DFT results

## ZnPd₇BrF₁₅ (space group P1)
r2SCAN0 results
remark: the magnetic order is undecided
net magnetization: 0.08 μ_B/atom